crystal & symmetry & functional & volume [Å3/atom] \\
\hline
monoclinic CaMgIn$_4$O$_8$ & Pm, No. 6 & GGA-PBEsol & 13.8 \\